* YPt2B2C (I4/mmm, #139): r²SCAN magnetic moment 0.00 μB per atom
* Mn3AlC (Pm-3m): r²SCAN magnetic moment 0.00 μB per atom; vs experiment: saturation moment per atom 0.75 μB (cubic perovskite)
* Mn4Co4C (I4/mmm, #139): r²SCAN magnetic moment 2.02 μB per atom
* LiBiS2 (R-3m, #166): r²SCAN+rVV10 magnetic moment 0.00 μB per atom